{"compound": "Fe4Ge2B", "space_group": "No. 140", "method": "a learned potential, on slabs that it relaxed and DFT didn't", "mean surface energy γ of the equilibrium morphology (slabs relaxed by ML force field, not by DFT) [J/m^2]": 1.81, "area fraction of the dominant facet family in the Wulff shape (MLIP-relaxed slabs, no DFT relaxation) [%]": 43, "flatness of the Wulff polyhedron based on surface slabs relaxed only with a machine-learned force field": 1, "equilibrium morphology elongation (slabs optimised with an ML potential, not with DFT)": 1.21, "sphericity of the equilibrium crystal shape from slabs relaxed with a machine-learning potential rather than DFT": 0.94}
{"compound": "Li2La3C", "space_group": "No. 139", "system": "face: (0 0 1)", "method": "a learned potential, on slabs that it relaxed and DFT didn't", "mean surface energy γ of the equilibrium morphology (slabs relaxed by ML force field, not by DFT) [J/m^2]": 0.45, "area fraction of the dominant facet family in the Wulff shape (MLIP-relaxed slabs, no DFT relaxation) [%]": 37, "flatness of the Wulff polyhedron based on surface slabs relaxed only with a machine-learned force field": 1.53, "equilibrium morphology elongation (slabs optimised with an ML potential, not with DFT)": 1, "sphericity of the equilibrium crystal shape from slabs relaxed with a machine-learning potential rather than DFT": 0.88, "relative area of the {001} form in the equilibrium morphology (slabs optimised with a machine-learning force field, not by DFT) [%]": 37}
{"compound": "Cu2Si2O5", "space_group": "No. 41", "method": "a learned potential, on slabs that it relaxed and DFT didn't", "mean surface energy γ of the equilibrium morphology (slabs relaxed by ML force field, not by DFT) [J/m^2]": 0.34, "area fraction of the dominant facet family in the Wulff shape (MLIP-relaxed slabs, no DFT relaxation) [%]": 81, "flatness of the Wulff polyhedron based on surface slabs relaxed only with a machine-learned force field": 7.83, "equilibrium morphology elongation (slabs optimised with an ML potential, not with DFT)": 1.26, "sphericity of the equilibrium crystal shape from slabs relaxed with a machine-learning potential rather than DFT": 0.47}
{"compound": "Fe28Ga5Te8", "space_group": "No. 83", "method": "a learned potential, on slabs that it relaxed and DFT didn't", "mean surface energy γ of the equilibrium morphology (slabs relaxed by ML force field, not by DFT) [J/m^2]": 0.84, "area fraction of the dominant facet family in the Wulff shape (MLIP-relaxed slabs, no DFT relaxation) [%]": 64, "flatness of the Wulff polyhedron based on surface slabs relaxed only with a machine-learned force field": 1, "equilibrium morphology elongation (slabs optimised with an ML potential, not with DFT)": 1.52, "sphericity of the equilibrium crystal shape from slabs relaxed with a machine-learning potential rather than DFT": 0.87}
{"compound": "barium nickel niobate", "space_group": "No. 194", "method": "a learned potential, on slabs that it relaxed and DFT didn't", "mean surface energy γ of the equilibrium morphology (slabs relaxed by ML force field, not by DFT) [J/m^2]": 1.19, "area fraction of the dominant facet family in the Wulff shape (MLIP-relaxed slabs, no DFT relaxation) [%]": 31, "flatness of the Wulff polyhedron based on surface slabs relaxed only with a machine-learned force field": 1, "equilibrium morphology elongation (slabs optimised with an ML potential, not with DFT)": 1.06, "sphericity of the equilibrium crystal shape from slabs relaxed with a machine-learning potential rather than DFT": 0.95}
{"compound": "YAG (yttrium aluminum garnet)", "space_group": "No. 230", "method": "a learned potential, on slabs that it relaxed and DFT didn't", "mean surface energy γ of the equilibrium morphology (slabs relaxed by ML force field, not by DFT) [J/m^2]": 2.11, "area fraction of the dominant facet family in the Wulff shape (MLIP-relaxed slabs, no DFT relaxation) [%]": 49, "flatness of the Wulff polyhedron based on surface slabs relaxed only with a machine-learned force field": 1, "equilibrium morphology elongation (slabs optimised with an ML potential, not with DFT)": 1, "sphericity of the equilibrium crystal shape from slabs relaxed with a machine-learning potential rather than DFT": 0.97}
{"compound": "Sr7Ru2O12", "space_group": "No. 55", "system": "face: (2 0 3)", "method": "a learned potential, on slabs that it relaxed and DFT didn't", "mean surface energy γ of the equilibrium morphology (slabs relaxed by ML force field, not by DFT) [J/m^2]": 1.02, "area fraction of the dominant facet family in the Wulff shape (MLIP-relaxed slabs, no DFT relaxation) [%]": 48, "flatness of the Wulff polyhedron based on surface slabs relaxed only with a machine-learned force field": 1.11, "equilibrium morphology elongation (slabs optimised with an ML potential, not with DFT)": 1.12, "sphericity of the equilibrium crystal shape from slabs relaxed with a machine-learning potential rather than DFT": 0.90, "relative area of the {203} form in the equilibrium morphology (slabs optimised with a machine-learning force field, not by DFT) [%]": 48}
{"compound": "Na2SrC3", "space_group": "No. 139", "system": "face: (0 0 1)", "method": "a learned potential, on slabs that it relaxed and DFT didn't", "mean surface energy γ of the equilibrium morphology (slabs relaxed by ML force field, not by DFT) [J/m^2]": 0.69, "area fraction of the dominant facet family in the Wulff shape (MLIP-relaxed slabs, no DFT relaxation) [%]": 47, "flatness of the Wulff polyhedron based on surface slabs relaxed only with a machine-learned force field": 1, "equilibrium morphology elongation (slabs optimised with an ML potential, not with DFT)": 1.04, "sphericity of the equilibrium crystal shape from slabs relaxed with a machine-learning potential rather than DFT": 0.94, "relative area of the {001} form in the equilibrium morphology (slabs optimised with a machine-learning force field, not by DFT) [%]": 21}